DFT results

Formula & System & Theory & Remark & Result \\
\hline
adlayer of cod on Al/Cu-terminated η2-CuAl(001) (axes b < c < a) & 1.48 nm² cell, cod: 1,5-cyclooctadiene & r2SCAN+rVV10//rev-vdW-DF2 & not checked against measurements; may be too high, as it was run without spin & average binding energy per adsorbate at 0.7 per nm², with negative meaning bound -1.39 eV; average binding energy per adsorbate at 1.4 per nm², with negative meaning bound -1.36 eV; average binding energy per adsorbate at 2.0 per nm², with negative meaning bound -1.31 eV; average binding energy per adsorbate at 2.7 per nm², with negative meaning bound -1.19 eV \\
adsorbed CO on Al/Cu-terminated θ-CuAl2(101) & slab area 1.41 × 10⁻¹⁴ cm² per cell & optB88-vdW//rev-vdW-DF2 & not checked against measurements; the surface itself rearranges & average binding energy per adsorbate at 8.5 per nm², with negative meaning bound -0.83 eV; average binding energy per adsorbate at 10.7 per nm², with negative meaning bound -0.77 eV; average binding energy per adsorbate at 12.8 per nm², with negative meaning bound -0.71 eV \\